DFT results

Task: estimate the r2SCAN meta-GGA result for Mn2Pd6B (space group P4/mmm, tetragonal).
Answer: average Bader volume per Mn atom 11.8 Å³, average Bader volume per Pd atom 16.8 Å³ and average Bader volume per B atom 5.7 Å³

Task: estimate the r²SCAN+U result for CrSn2O5 (space group P-1, triclinic).
Answer: average Bader volume per Cr atom 10.1 Å³, average Bader volume per Sn atom 10.7 Å³ and average Bader volume per O atom 13.4 Å³

Q: What does r2SCAN meta-GGA give for Sr2Mg5In5 (space group Pmmm, orthorhombic)?
A: The average Bader volume per Sr atom is 23.2 Å³, the average Bader volume per Mg atom is 12.3 Å³ and the average Bader volume per In atom is 44.0 Å³.

Q: What does r2SCAN meta-GGA give for ScZr2Bi (space group Cmcm, orthorhombic)?
A: The average Bader volume per Sc atom is 14.2 Å³, the average Bader volume per Zr atom is 21.7 Å³ and the average Bader volume per Bi atom is 40.1 Å³.

Task: estimate the r2SCAN meta-GGA result for Sr6PdAu3 (space group P21/m, monoclinic).
Answer: average Bader volume per Sr atom 26.1 Å³, average Bader volume per Pd atom 42.9 Å³ and average Bader volume per Au atom 48.1 Å³

Task: estimate the r2SCAN meta-GGA result for LaRhGa4 (space group Cmcm).
Answer: average Bader volume per La atom 21.7 Å³, average Bader volume per Rh atom 20.0 Å³ and average Bader volume per Ga atom 18.2 Å³

Task: estimate the r2SCAN meta-GGA result for NiRh2Se4 (space group C2/m, monoclinic).
Answer: average Bader volume per Ni atom 11.1 Å³, average Bader volume per Rh atom 15.3 Å³ and average Bader volume per Se atom 21.8 Å³

Task: estimate the r2SCAN meta-GGA result for ScCoPdGa (space group F-43m, cubic).
Answer: average Bader volume per Sc atom 9.8 Å³, average Bader volume per Co atom 15.0 Å³, average Bader volume per Pd atom 19.7 Å³ and average Bader volume per Ga atom 14.9 Å³

Task: estimate the r2SCAN meta-GGA result for Ag6CuS4 (space group C2).
Answer: average Bader volume per Ag atom 18.5 Å³, average Bader volume per Cu atom 11.0 Å³ and average Bader volume per S atom 21.1 Å³

Q: What does r2SCAN meta-GGA give for MgFe6Ge4 (space group R-3m)?
A: The average Bader volume per Mg atom is 5.7 Å³, the average Bader volume per Fe atom is 11.8 Å³ and the average Bader volume per Ge atom is 18.1 Å³.

Q: What does r2SCAN meta-GGA give for Sc2Zn7 (space group Cmcm, orthorhombic)?
A: The average Bader volume per Sc atom is 12.0 Å³ and the average Bader volume per Zn atom is 16.7 Å³.

Task: estimate the r2SCAN meta-GGA result for Sc2Co2Sn (space group Cmmm, orthorhombic).
Answer: average Bader volume per Sc atom 11.3 Å³, average Bader volume per Co atom 17.7 Å³ and average Bader volume per Sn atom 29.6 Å³

Q: What does r2SCAN meta-GGA give for TiNb14Sn (space group P4/mmm, tetragonal)?
A: The average Bader volume per Ti atom is 12.0 Å³, the average Bader volume per Nb atom is 18.3 Å³ and the average Bader volume per Sn atom is 23.3 Å³.

Q: What does r²SCAN+rVV10 give for WMoSe3S (space group P-6m2, hexagonal)?
A: The average Bader volume per W atom is 13.6 Å³, the average Bader volume per Mo atom is 13.6 Å³, the average Bader volume per Se atom is 23.6 Å³ and the average Bader volume per S atom is 21.8 Å³.

Task: estimate the r²SCAN+U result for Sr2Ti2O5 (space group Cmmm, orthorhombic).
Answer: average Bader volume per Sr atom 16.0 Å³, average Bader volume per Ti atom 10.3 Å³ and average Bader volume per O atom 13.3 Å³

Q: What does r2SCAN meta-GGA give for BaSi2B2O8 (space group Pnma)?
A: The average Bader volume per Ba atom is 24.5 Å³, the average Bader volume per Si atom is 2.7 Å³, the average Bader volume per B atom is 1.1 Å³ and the average Bader volume per O atom is 14.9 Å³.

Q: What does r2SCAN meta-GGA give for ordered Ga0.25Al0.75N (space group P-43m, cubic)?
A: The average Bader volume per Ga atom is 9.2 Å³, the average Bader volume per Al atom is 3.8 Å³ and the average Bader volume per N atom is 16.2 Å³.

Task: estimate the r²SCAN+rVV10 result for Rb2Li2USe4 (space group C2/m, monoclinic).
Answer: average Bader volume per Rb atom 28.7 Å³, average Bader volume per Li atom 3.6 Å³, average Bader volume per U atom 21.0 Å³ and average Bader volume per Se atom 40.0 Å³

Q: What does r2SCAN meta-GGA give for K2TlNbO4 (space group Fmm2, orthorhombic)?
A: The average Bader volume per K atom is 21.6 Å³, the average Bader volume per Tl atom is 34.3 Å³, the average Bader volume per Nb atom is 12.2 Å³ and the average Bader volume per O atom is 20.4 Å³.

Q: What does r²SCAN+rVV10 give for Ca3In2Bi4 (space group Pnnm, orthorhombic)?
A: The average Bader volume per Ca atom is 15.8 Å³, the average Bader volume per In atom is 27.9 Å³ and the average Bader volume per Bi atom is 46.8 Å³.

Task: estimate the r2SCAN meta-GGA result for YIrH6 (space group R-3m, rhombohedral).
Answer: average Bader volume per Y atom 14.2 Å³, average Bader volume per Ir atom 19.0 Å³ and average Bader volume per H atom 5.6 Å³

Task: estimate the r²SCAN+rVV10 result for Na6ZnBr6Cl2 (space group Fm-3m, cubic).
Answer: average Bader volume per Na atom 9.3 Å³, average Bader volume per Zn atom 11.8 Å³, average Bader volume per Br atom 39.3 Å³ and average Bader volume per Cl atom 36.2 Å³

Task: estimate the r2SCAN meta-GGA result for TmNi4Au (space group F-43m, cubic).
Answer: average Bader volume per Tm atom 13.0 Å³, average Bader volume per Ni atom 12.1 Å³ and average Bader volume per Au atom 19.5 Å³

Q: What does r²SCAN+U give for YFeSbO6 (space group P312, trigonal)?
A: The average Bader volume per Y atom is 12.9 Å³, the average Bader volume per Fe atom is 6.9 Å³, the average Bader volume per Sb atom is 8.8 Å³ and the average Bader volume per O atom is 13.8 Å³.

Q: What does r2SCAN meta-GGA give for LiPr(SO4)2 (space group P21/c, monoclinic)?
A: The average Bader volume per Li atom is 3.3 Å³, the average Bader volume per Pr atom is 16.6 Å³, the average Bader volume per S atom is 3.4 Å³ and the average Bader volume per O atom is 16.0 Å³.

Q: What does r2SCAN meta-GGA give for AgSc2S4 (space group Fd-3m, cubic)?
A: The average Bader volume per Ag atom is 21.4 Å³, the average Bader volume per Sc atom is 10.1 Å³ and the average Bader volume per S atom is 27.7 Å³.

Task: estimate the r²SCAN+rVV10 result for Ta4Pt3S16 (space group C2/m).
Answer: average Bader volume per Pt atom 15.6 Å³, average Bader volume per Ta atom 11.5 Å³ and average Bader volume per S atom 22.0 Å³

Task: estimate the r2SCAN meta-GGA result for devitrite (Na2Ca3Si6O16).
Answer: average Bader volume per Na atom 9.1 Å³, average Bader volume per Ca atom 12.7 Å³, average Bader volume per Si atom 2.8 Å³ and average Bader volume per O atom 17.6 Å³

Q: What does r²SCAN+U give for BiFeF6 (space group R-3)?
A: The average Bader volume per Bi atom is 17.6 Å³, the average Bader volume per Fe atom is 7.2 Å³ and the average Bader volume per F atom is 16.0 Å³.

Q: What does r²SCAN+U give for SrCaMnGaO5 (space group C2, monoclinic)?
A: The average Bader volume per Sr atom is 15.8 Å³, the average Bader volume per Ca atom is 11.7 Å³, the average Bader volume per Mn atom is 7.9 Å³, the average Bader volume per Ga atom is 9.4 Å³ and the average Bader volume per O atom is 14.1 Å³.

Q: What does r2SCAN meta-GGA give for Tl2U3HfO12 (space group R-3m, rhombohedral)?
A: The average Bader volume per Tl atom is 37.5 Å³, the average Bader volume per U atom is 14.3 Å³, the average Bader volume per Hf atom is 10.1 Å³ and the average Bader volume per O atom is 16.7 Å³.

Q: What does r2SCAN meta-GGA give for SrFe2OSe2 (space group Pmmn, orthorhombic)?
A: The average Bader volume per Sr atom is 18.2 Å³, the average Bader volume per Fe atom is 13.5 Å³, the average Bader volume per O atom is 15.6 Å³ and the average Bader volume per Se atom is 31.7 Å³.